r2SCAN meta-GGA gives the (010) face of ordered Ga0.2Al0.8P (No. 44) (terminated by AlP over AlP and GaP, from the bulk band edges) an ionization potential of 5.8 eV.